Debye temperature, by material and method

### alpha-Al2O3 (R-3c)
| source | value | notes |
|---|---|---|
| PBE | 980 K | calculated |
| PBE0 | 1036 K | calculated |
| r²SCAN | 1040 K | calculated |
| measured | 1050 K | α, approximate value |
| measured | 1045 K | α, calorimetric, from low-temperature specific heat |

### LiIO3 (P63)
| source | value | notes |
|---|---|---|
| PBEsol | 337.8 K | calculated |
| r²SCAN | 319 K | calculated |
| PET-OMAD-S (machine-learned potential) | 354.6 K | calculated |
| measured | 311.2 K | hexagonal, 298 K, from elastic constants, Hill average of single-crystal elastic constants |

### NiO (R-3m)
| source | value | notes |
|---|---|---|
| MACE-MPA-0 (machine-learned potential) | 661.6 K | calculated |
| LDA | 528 K | calculated |
| PBE | 534.5 K | calculated |
| measured | 571.8 K | trigonal, single crystal, 300 K, from elastic constants, ultrasonic pulse |
| measured | 579.2 K | trigonal, single crystal, 296 K, from elastic constants, ultrasonic pulse |

### powellite (CaMoO4)
| source | value | notes |
|---|---|---|
| r²SCAN | 439.4 K | calculated |
| PET-OMAD-S (machine-learned potential) | 405.7 K | calculated |
| PBEsol | 413.4 K | calculated |
| measured | 432.8 K | 298 K, from elastic constants, Hill average from single-crystal elastic constants, ultrasonic pulse |